Simulation summary

formula & space group & system & functional & remark & result & expt. \\
\hline
RbAgS & P4/nmm & - & PBEsol+D3(BJ) & - & elastic constant C13 31.17 GPa; elastic constant C33 66.99 GPa; elastic constant C44 12.51 GPa; Poisson's ratio (Hill average) 0.314; longitudinal speed of sound in a polycrystal 3.455 km/s; transverse speed of sound in a polycrystal 1.799 km/s & - \\
ZrTiO4 & P21 & +1.5% uniaxial strain along [010] & LDA & - & lattice constant a 4.871 Å; lattice constant b 5.106 Å; lattice constant c 5.031 Å; density 5.456 g/cm³; mean distance to the nearest neighbour 1.986 Å; shortest distance from Zr to its first shell of neighbours 2.024 Å & unstrained ZrTiO4 (orthorhombic, Pbcn): density 5.15 g/cm³ (theoretical density from unit cell) \\
CeCu2Ge2 & I4/mmm & +2.25% biaxial strain in the (001) plane & LDA & - & largest spin moment on one atom 0.555 μB & unstrained CeCu2Ge2 (ThCr2Si2 type, I4/mmm): ordered moment 0.74 μB (for Ce) \\
MgBrI & P3m1, No. 156 & - & PET-MAD-S 1.6+D3(BJ) (machine-learned potential) & without LO-TO splitting & highest zone-center phonon frequency 278 cm⁻¹ & - \\
SnHf2SiO8 & P2, No. 3 & - & CHGNet 0.3.0 (machine-learned potential) & - & volume 11.2 Å³ per atom & - \\
AsSbSe2Te & - & sheet & HSE03 & - & calculated smallest direct gap 0.969 eV & - \\
Al3P2As & Pmm2, No. 25 & - & GGA-PBE & - & formation energy -0.58 eV per atom & - \\
rock-salt CsCl & Fm-3m & +2% uniaxial strain along [110] & RPBE & - & energy relative to the unstrained cell 0.604 meV/atom; uniaxial stress, positive in tension 0.233 GPa & - \\
InAlSb2 & P3m1, No. 156 & - & r²SCAN & - & lattice constant a 4.487 Å; lattice constant c 7.402 Å; density 4.958 g/cm³; mean distance to the nearest neighbour 2.719 Å; shortest distance from In to its first shell of neighbours 2.794 Å; longest distance from In to its first shell of neighbours 2.839 Å & - \\
W3Mo & P2/m, No. 10 & (100) biaxial strain, ε = -2.4% & GGA-PBE & - & density of states within about 0.2 eV of the Fermi level 0.494 states/eV per atom; mean Fermi velocity 7.347 10⁵ m/s; energy relative to the unstrained cell 31.20 meV/atom; mean in-plane stress, positive in tension -13.35 GPa & - \\
tetragonal LiYO2 & I41/amd, No. 141 & - & LDA & doubtful & hole mass (harmonic mean over directions) 0.916 m_e & - \\
TiPt7Si5Ge3 & Pm, No. 6 & under uniaxial strain of +0.75% in the [100] direction & GGA-PBEsol & - & calculated band gap 0.00 eV & - \\
Si2CGe & P-4m2, No. 115 & under uniaxial strain of +1% in the [110] direction & r²SCAN & - & energy relative to the unstrained cell 0.895 meV/atom; uniaxial stress, positive in tension 1.995 GPa & - \\
rutile-type SiO2 & - & under uniaxial strain of -1.2% in the [110] direction & r²SCAN & - & energy relative to the unstrained cell 2.168 meV/atom; uniaxial stress, positive in tension -7.566 GPa & - \\
Pb2TeO5 & C2/m, No. 12 & - & LAK & - & formation energy -1.34 eV per atom & - \\
InGaS2 & P-6m2, No. 187 & (0001) biaxial strain, ε = +2.25% & PET-OMat-S+D3(BJ) (machine-learned potential) & - & energy relative to the unstrained cell 7.687 meV/atom; mean in-plane stress, positive in tension 2.269 GPa & - \\